With DFT (PBEsol), we obtain for dhcp Pd an electronic DOS in a window of about ±0.2 eV centered on the Fermi energy of 2.148 states/eV per atom and a Fermi velocity averaged over the Fermi surface of 2.398 10⁵ m/s.
Calculations on InAuNiSn (P3m1, No. 156) with DFT (LDA) yield an electronic DOS in a window of about ±0.2 eV centered on the Fermi energy of 0.490 states/eV per atom and a Fermi velocity averaged over the Fermi surface of 7.758 10⁵ m/s.
Calculations on ε-Ag$_3$Sn with TM yield an electronic DOS in a window of about ±0.2 eV centered on the Fermi energy of 0.249 states/eV per atom.
Calculations on CaCu2Zn2 (I4/mmm) with DFT (PBEsol) yield an electronic DOS in a window of about ±0.2 eV centered on the Fermi energy of 0.431 states/eV per atom, an intraband plasma frequency ω$_p$ (isotropic average) of 6.638 eV, a bare in-plane plasma frequency ω$_p$,ab of 7.089 eV, an ω$_p$ ∥ c of 5.631 eV, a directionally averaged resistivity–mean free path product of 9.923 10⁻¹⁶ Ω m² and an in-plane ρ$_0$ × λ (⊥ c) of 8.786 10⁻¹⁶ Ω m².
Calculations on L10 VRh with HISS+SOC yield an electronic DOS in a window of about ±0.2 eV centered on the Fermi energy of 0.739 states/eV per atom and a Fermi velocity averaged over the Fermi surface of 6.074 10⁵ m/s.
Calculations on Hf$_2$Nb$_2$Al$_3$ (P6/mmm, No. 191) (constrained to the Hf$_2$Zr$_2$Al$_3$ lattice) with SCAN yield an electronic DOS in a window of about ±0.2 eV centered on the Fermi energy of 0.728 states/eV per atom.
With DFT (LDA), we obtain for TaCu$_2$Ga$_3$ (P4/mmm, No. 123) an electronic DOS in a window of about ±0.2 eV centered on the Fermi energy of 0.417 states/eV per atom.
With r2SCAN+rVV10, we obtain for BaNiZn (P6$_3$/mmc, No. 194) an electronic DOS in a window of about ±0.2 eV centered on the Fermi energy of 0.488 states/eV per atom.
With DFT (r2SCAN), we obtain for V$_3$In (Pm$\bar{3}$n, No. 223) an electronic DOS in a window of about ±0.2 eV centered on the Fermi energy of 1.213 states/eV per atom, a spin polarization near E$_F$ of -59.55 % and a maximum spin magnetic moment on a single atom of 0.533 μB.
Calculations on Sc4Sb3Se (Cmmm) with hybrid DFT (HSE06) yield an electronic DOS in a window of about ±0.2 eV centered on the Fermi energy of 0.257 states/eV per atom, an isotropic shear modulus μ (Hill approximation) of 46.24 GPa, an E$_{Hill}$ of 115.0 GPa, a VRH Poisson's ratio of 0.244, a longitudinal acoustic velocity (polycrystalline average) of 5.025 km/s and a polycrystalline transverse sound velocity of 2.926 km/s.
Calculations on Ba$_2$CaScSb$_2$ (P$\bar{4}$m2, No. 115) with WC yield an electronic DOS in a window of about ±0.2 eV centered on the Fermi energy of 1.586 states/eV per atom.
With DFT (r2SCAN), we obtain for HfTaMo$_2$ (Fm$\bar{3}$m, No. 225) an electronic DOS in a window of about ±0.2 eV centered on the Fermi energy of 1.156 states/eV per atom, a Fermi velocity averaged over the Fermi surface of 5.409 10⁵ m/s, an intraband plasma frequency ω$_p$ (isotropic average) of 8.057 eV and a directionally averaged resistivity–mean free path product of 5.114 10⁻¹⁶ Ω m².
Calculations on Ti$_3$Pd$_5$ (P4/mmm, No. 123) ((110) in-plane biaxial strain of -1.6%) with r2SCAN+D3(BJ)-ATM yield an electronic DOS in a window of about ±0.2 eV centered on the Fermi energy of 0.584 states/eV per atom.
With hybrid DFT (HSE06), we obtain for CuNb$_2$Sb$_3$ (P$\bar{4}$m2, No. 115) (ε_[001] = -0.75%, uniaxial) an electronic DOS in a window of about ±0.2 eV centered on the Fermi energy of 0.443 states/eV per atom, an elastic strain energy of 0.562 meV atom⁻¹ and an axial stress under uniaxial loading (tensile positive) of -1.582 GPa.
With DFT (LDA), we obtain for Rb$_2$NaCaF$_6$ (Fm$\bar{3}$m, No. 225) (at p = 3 GPa) (remark: doubtful: a missing or small moment may come from starting with too little spin, or none) an electronic DOS in a window of about ±0.2 eV centered on the Fermi energy of 1.880 states/eV per atom.
Calculations on WPt2Cu (P4/mmm) (-1.5% biaxial strain in the (100) plane) with WC yield an electronic DOS in a window of about ±0.2 eV centered on the Fermi energy of 0.451 states/eV per atom and a Fermi velocity averaged over the Fermi surface of 5.416 10⁵ m/s.